{"compound": "Al5P2As3", "space_group": "Cm", "system": "at 6 GPa", "method": "HSE06", "lattice constant a [Å]": 12.85, "lattice constant b [Å]": 3.875, "lattice constant c [Å]": 9.489, "density [g/cm³]": 3.406, "mean distance to the nearest neighbour [Å]": 2.349, "mean distance from the Al site to its 4 nearest neighbours [Å]": 2.373}
{"compound": "Li2CaOSe", "space_group": "P4/mmm", "method": "HSE06", "lattice constant a [Å]": 4.090, "lattice constant c [Å]": 4.610, "density [g/cm³]": 3.208, "mean distance to the nearest neighbour [Å]": 2.266}
{"compound": "W2MoS6", "space_group": "Cm", "method": "r2SCAN+D3(BJ)", "lattice constant a [Å]": 12.49, "lattice constant b [Å]": 3.170, "lattice constant c [Å]": 9.579, "density [g/cm³]": 6.752, "mean distance to the nearest neighbour [Å]": 2.400, "β of the conventional cell [°]": 121.7}
{"compound": "ferroelectric LiNbO3", "method": "HSE06", "lattice constant a [Å]": 5.132, "lattice constant c [Å]": 13.85, "density [g/cm³]": 4.664, "mean distance to the nearest neighbour [Å]": 1.906, "shortest distance from Li to its first shell of neighbours [Å]": 2.061, "longest distance from Li to its first shell of neighbours [Å]": 2.236, "observed": "a = 5.148, c = 13.863 Å (hexagonal axes), density 4655 kg/m³ (trigonal, 298 K)"}